First-principles data

amorphous HfO2 with 6.7 OH per nm², tetrakis(dimethylamido)hafnium adsorbed on a full inhibitor layer of p-toluidine (bound by toluidine + OH* → C7H8N* + H2O; 4.2 per nm²), 1.19 nm² cell by optB88-vdW//r2SCAN+rVV10 (remark: not checked against measurements; one patch of a glass that a learned potential made) → molecular adsorption energy (negative if bound) -0.92 eV
clean Ru(0001) surface, tricarbonyl(trimethylenemethane)ruthenium adsorbed on a full inhibitor layer of butylsilane (bound by SiH3(nBu) → SiC4H10* + H2; 6.3 per nm²), A = 1.57 nm² per cell by optB88-vdW//r2SCAN+rVV10 (remark: not checked against measurements; the reference layer relaxed to a lower form) → molecular adsorption energy (negative if bound) -0.49 eV
clean W(110) surface, H2O adsorbed on a full inhibitor layer of (dimethylamino)dimethyl(octyl)silane (bound by SiMe2(nOct)(NMe2) → SiC11H26N* + CH3*; 1.3 per nm²), A = 1.48 nm² per cell by rev-vdW-DF2//r2SCAN+rVV10 (remark: r2SCAN+rVV10 missed its lab check on layers' densities and losses) → molecular adsorption energy (negative if bound) -0.20 eV
bare TiN(100) slab, Mo(CO)6 adsorbed on a full inhibitor layer of benzenethiol (bound by PhSH → C6H5S* + ½ H2; 2.8 per nm²), less one molecule per cell,, A = 1.78 nm² per cell by rev-vdW-DF2//r2SCAN+rVV10 (remark: not checked against measurements; its electronic state is in doubt) → molecular adsorption energy (negative if bound) -0.78 eV
clean Cu(111) surface, (1-ethyl-1,4-cyclohexadiene)(ethylbenzene)ruthenium adsorbed on a full inhibitor layer of pyridine (bound by pyridine → C5H4N* + ½ H2; 4.7 per nm²), A = 1.48 nm² per cell by rev-vdW-DF2//r2SCAN+rVV10 (remark: not checked against measurements) → molecular adsorption energy (negative if bound) -0.60 eV
amorphous SiO₂ with 4.1×10¹⁴ OH/cm², H2O adsorbed on a full inhibitor layer of butyl(dimethylamino)dimethylsilane (bound by SiMe2(nBu)(NMe2) + H* → SiC6H15* + C2H7N; 2.1 per nm²), A = 1.45 nm² per cell by HSE06-D3(BJ)//r2SCAN+rVV10 (remark: r2SCAN+rVV10 missed its lab check on layers' densities and losses; one patch of a glass that a learned potential made; the slab has a lower form) → molecular adsorption energy (negative if bound) -0.41 eV